Computed values

With PBE, we obtain for L12 LaPd3 (111) [Pm-3m] (9.6 Å thick layer) (remark: doubtful: it includes the strain energy of another functional's geometry) a surface energy of 1.06 J/m2. With rev-vdW-DF2, we obtain for Cd substituting for In in InGa3S4 [P3m1] (1 in 4) (remark: doubtful: it includes the strain energy of another functional's geometry) a substitution energy of 1.09 eV.